HSE06 predicts that TaAlPb$_2$O$_6$ [Fm$\bar{3}$m] (under biaxial strain of -1% in the (001) plane) has a calculated smallest direct gap of 3.676 eV, an energy relative to the unstrained cell of 2.518 meV/atom and a mean in-plane stress, positive in tension of -3.150 GPa. HSE06 predicts that SiC [C2/m] has a calculated smallest direct gap of 1.685 eV. Experiment gives SiC (3C, F-43m) a smallest direct gap of 6.0 eV (298 K). HSE12 predicts that Mg$_2$SiO$_4$ [P$\bar{3}$m1] (-2.4% strain applied along the [1$\bar{1}$00] axis) has a calculated smallest direct gap of 7.265 eV. As measured, unstrained Mg2SiO4 (forsterite, Pnma) has a band gap of 7.8 eV. GW (G₀W₀@PBE) gives ordered Ge$_{0.1}$Si$_{0.9}$ [Imm2] (using the SnSi$_9$ cell parameters) a calculated smallest direct gap of 1.304 eV. HSE12+SOC gives PbCdAg$_2$S$_2$Se$_2$ [Fmm2] (+2.4% shear deformation between [100] and [010]) (remark: doubtful) a calculated smallest direct gap of 0.524 eV. DD-r2SCANH gives SrLiAs [P4/nmm] (using the LiSrP cell parameters) a calculated smallest direct gap of 1.414 eV. DD-PBE0 gives BeSrSbH [P3m1] (-3% strain applied along the [0001] axis) a calculated smallest direct gap of 2.684 eV. HISS gives NaGeSb [P63mc] a calculated smallest direct gap of 1.277 eV. PBEsol gives In$_2$S$_3$ [Imm2] a calculated smallest direct gap of 0.765 eV. As measured, In2S3 (β, tetragonal, spinel type, I41/amd) has a smallest direct gap of 2.03 eV. HSE06 predicts that t-HfO$_2$ has a calculated smallest direct gap of 6.495 eV. Experiment gives HfO2 (phase not stated) a smallest direct gap of 5.9 eV. GW (G₀W₀@r2SCAN) predicts that Y$_2$Se$_3$ [C2/c] (using the Sc$_2$Se$_3$ cell parameters) has a calculated smallest direct gap of 1.776 eV. HSE06+D3(BJ) gives ZnSiN$_2$ [R3m] (under biaxial strain of -1.5% in the (10$\bar{1}$0) plane) a calculated smallest direct gap of 2.099 eV.